The reaction O-Si(SiCl3)Cl2* + glycol → O-Si(SiCl3)Cl(OCH2CH2OH)* + HCl (co-reactant's ligand exchange; following O-H* + Si2Cl6 → O-Si(SiCl3)Cl2* + HCl; the grafted Si is bonded to one O of the surface; SiCl3 = trichlorosilyl) on α-cristobalite SiO2(101) with 4.9 single silanols per nm² (1.63 nm² cell) was studied in r2SCAN+rVV10, where its new Si-O bond length in the product equals 1.63 Å and its new H-O bond length in the product equals 0.98 Å.